Computed values

RPBE + harmonic transition-state theory on rescaled r2SCAN geometries and vibrations predicts that Heᵢ diffusion in NiSi (nickel silicide) (space group #62) (kick-out path with He replacing Si, parallel to [100], the direction of lowest diffusivity) (remark: not checked against measurements; most of the impurity would be trapped at vacancies, so a measured diffusivity would be lower) has a common logarithm of the diffusion constant in m² s⁻¹ at 100 °C of -19.5, a common logarithm of the diffusion constant in m² s⁻¹ at 400 °C of -13.5, a common logarithm of the diffusion constant in m² s⁻¹ at 800 °C of -10.7, a diffusion activation energy Q (from the slope of the Arrhenius plot at 400 °C) of 1.00 eV and a log₁₀[D₀/(m² s⁻¹)] at 400 °C of -6.0.
rev-vdW-DF2 gives the dissociation step *HCOOH → *HCO + *OH on Cl/Mo(110) with 8.9 Cl atoms per nm² already on the surface (slab area 1.12 × 10⁻¹⁴ cm² per cell) (remark: this method missed its lab check on clean surfaces' barriers; the layer rearranges into a higher form than its reference, and a lower one may exist; it binds differently on the clean surface) a change in transition-state energy from the clean surface, with both energies relative to the gas of 2.09 eV.